Task: estimate the PBE result for the (001) facet of monoclinic Ir<sub>2</sub>Al<sub>9</sub> intermetallic [No. 14] (4.4 Å film).
Answer: mean NN distance 2.458 Å, height difference between the highest and lowest nuclei in the film 4.061 Å and shortest nearest-neighbor distance 2.401 Å

Task: estimate the PBE result for a (101) film of AgAu (about 10 Å thick ({111} on the underlying cubic axes), with Cu for the outermost Ag).
Answer: mean NN distance 2.723 Å, vertical distance between the top and bottom atoms 7.028 Å and minimum distance d<sub>min</sub> from a substitution site to any atom in the rest of the slab 2.678 Å

Task: estimate the PBEsol result for zinc(II) selenide(110) surface (4.0 Å film).
Answer: mean NN distance 2.364 Å, height difference between the highest and lowest nuclei in the film 2.384 Å and shortest nearest-neighbor distance 2.364 Å

Task: estimate the PBE result for the (11-20) surface of Mg2SSe [P3m1] (10.4 Å film).
Answer: mean NN distance 2.453 Å, height difference between the highest and lowest nuclei in the film 8.809 Å and shortest nearest-neighbor distance 2.366 Å

Q: What does PBEsol give for a (11-20) surface slab of ScBC (about 7 Å thick, with Hf for the outermost Sc)?
A: The mean NN distance is 1.899 Å, the vertical distance between the top and bottom atoms is 6.107 Å and the minimum distance d<sub>min</sub> from a substitution site to any atom in the rest of the slab is 2.452 Å.

Q: What does PBE give for the (001) surface of rock-salt SnP [Fm-3m] (22.4 Å film)?
A: The mean NN distance is 2.739 Å, the height difference between the highest and lowest nuclei in the film is 19.55 Å and the shortest nearest-neighbor distance is 2.695 Å.

Task: estimate the PBE result for trigonal ordered Mg<sub>0.5</sub>Cd<sub>0.5</sub>Se(11-20) surface [No. 156] (4.3 Å film).
Answer: mean NN distance 2.544 Å, height difference between the highest and lowest nuclei in the film 2.638 Å and shortest nearest-neighbor distance 2.521 Å

Q: What does PBE+D3(BJ) give for a sheet of BiSbSe3 [R3m] (2 layers)?
A: The mean NN distance is 2.860 Å, the vertical distance between the top and bottom atoms is 16.43 Å and the mean interlayer d-spacing is 9.476 Å.